Q: What does CCSD(T)//ωB97X-D3(BJ) give for the gas-phase ion-pair formation e⁻ + GeCl3(OH) → GeCl2(OH)⁺ + Cl⁻ + e⁻ (remark: not checked against measurements)?
A: The thermochemical threshold energy at 0 K is 8.60 eV.

Task: estimate the B2GP-PLYP-D3(BJ)//ωB97X-D3(BJ) result for the gas-phase dissociative electron attachment e⁻ + SnH3(OMe) → SnH2(OMe)⁻ + H (remark: not checked against measurements).
Answer: thermochemical threshold energy at 0 K 0.90 eV

Task: estimate the ωB97M-V//ωB97X-D3(BJ) result for the gas-phase ion-pair formation e⁻ + IrCp(CO)(SMe2) → IrCp(CO)⁻ + Me2S⁺ + e⁻ (remark: not checked against measurements).
Answer: thermochemical threshold energy at 0 K 9.14 eV

Q: What does r2SCAN-D4//ωB97X-D3(BJ) give for the gas-phase dissociative ionization e⁻ + Mo(tBu)Cl5 → MoCl5 + tBu⁺ + 2 e⁻ (remark: not checked against measurements; the neutral has a lower form)?
A: The thermochemical threshold energy at 0 K is 6.92 eV.